Compound  Space group  System  Theory  Remark  Result
ordered BaMg₀.₂₅Cd₀.₇₅  Im3̄m, No. 229  -  DFT (LDA)  -  calculated band gap 0.00 eV
ordered InP₀.₈Sb₀.₂  Cm, No. 8  -  DFT-HSE06  -  lattice constant a 14.12 Å; lattice constant b 4.262 Å; lattice constant c 10.44 Å; density 4.980 g/cm³; mean distance to the nearest neighbour 2.579 Å; β of the conventional cell 119.5 °
TaWS3Te  P1  neutral W-on-Ta antisite (6-fold site), 24-atom cell  HISS  -  density of states within about 0.4 eV of the Fermi level 0.276 states/eV per atom
CdPb₃SeTe₃  Amm2, No. 38  (010) slab, thickness t = 22.0 Å  HISS  doubtful: the cell's symmetry or starting geometry may have kept it from a lower structure  electron affinity 4.21 eV
AlCo₄Ti₅  P4/mmm, No. 123  (101) slab, thickness t = 8.5 Å  DFT-r2SCAN  doubtful  work function 4.03 eV
AlCo₃Sc₂  R3̄m, No. 166  -  DFT-r2SCAN  -  lattice constant a 5.036 Å; lattice constant c 11.44 Å
AlGaNbTi  Pmmm, No. 47  -  DFT-r2SCAN  -  lattice constant a 3.908 Å; lattice constant b 4.009 Å; lattice constant c 4.086 Å
AgBa₂Ir₃Sn₄  C222, No. 21  Bi atom occupying a Sn lattice site (BiSn) (site 1 of 3), 1/12 substitution  DFT (LDA)  -  density of states within about 0.4 eV of the Fermi level 0.680 states/eV per atom